Calculations on the reaction O(surface) + 1/2 S2(g) → S(surface) + 1/2 O2(g) on initially bare (-111)-oriented monoclinic ZrO2 with 1.5 × 10¹⁴ S atoms/cm² incorporated in place of O (cell area 1.33 nm²) with RPBE//r2SCAN+rVV10 (remark: not checked against measurements) yield a cumulative average reaction energy up to this coverage, starting from zero of 1.38 eV.
Calculations on the reaction HF(g) → F(surface) + 1/2 H2(g) on clean Mo(110) surface after uptake of 14.3 F atoms/nm² (cell area 0.84 nm²) with rev-vdW-DF2//r2SCAN+rVV10 (remark: r2SCAN+rVV10 missed its lab check) yield a cumulative average reaction energy up to this coverage, starting from zero of -1.24 eV.
With HSE06//r2SCAN+rVV10, we obtain for the reaction HF(g) → HF(surface, split or whole) on initially bare α-quartz SiO2(0001), closed by siloxane bridges, after adsorbing 7.0 HF per nm² (1.44 nm² cell) (remark: not checked against measurements; a rebuilt layer, which a real surface needn't reach) a cumulative average reaction energy up to this coverage, starting from zero of -1.01 eV and an avg. reaction energy, initial coverage 4.9 nm⁻², final coverage as stated of -0.56 eV.
With r2SCAN+rVV10, we obtain for the reaction N(surface) + 3 HF(g) → 3 F(surface) + NH3(g) on rearranged form of amorphous Si3N4 with F and NH, after replacing 2.6 N per nm² by 3 F each (cell area 1.16 nm²) (remark: not checked against measurements; a rebuilt layer, which a real surface needn't reach; its edge-sharing tetrahedra may be unusually reactive; one patch of a glass that a learned potential made) a cumulative average reaction energy up to this coverage, starting from zero of -4.29 eV and an avg. reaction energy, initial coverage 1.7 nm⁻², final coverage as stated of -4.11 eV.
Calculations on the reaction 1/2 F2(g) → F(surface) on initially bare Al(110), after adsorbing 2.2 F per nm² (0.90 nm² cell) with r2SCAN+rVV10 (remark: this method missed its lab check) yield a cumulative average reaction energy up to this coverage, starting from zero of -4.54 eV and an avg. reaction energy, initial coverage 1.1 nm⁻², final coverage as stated of -4.52 eV.
With r2SCAN+rVV10, we obtain for the reaction N(surface) + 3 HF(g) → 3 F(surface) + NH3(g) on AlN(10-10), with one F on each top Al and one H on each top N, after replacing 2.2 N per nm² by 3 F each (cell area 0.93 nm²) (remark: not checked against measurements; a rebuilt layer, which a real surface needn't reach) a cumulative average reaction energy up to this coverage, starting from zero of -2.64 eV and an avg. reaction energy, initial coverage 1.1 nm⁻², final coverage as stated of -2.96 eV.
Calculations on the reaction H(surface) + 1/2 F2(g) → F(surface) + 1/2 H2(g) on mixed H/F-terminated Si(110), made from the one-H-per-top-Si-atom surface by replacing 0.8 H per nm² with F (cell area 1.25 nm²) with r2SCAN+rVV10 (remark: this method missed its lab check on metals) yield a cumulative average reaction energy up to this coverage, starting from zero of -3.84 eV.
With r2SCAN+rVV10, we obtain for the reaction 1/2 N2(g) → N(surface) on initially bare Cu(110), after adsorbing 1.4 N per nm² (0.72 nm² cell) (remark: this method missed its lab check) a cumulative average reaction energy up to this coverage, starting from zero of 0.77 eV.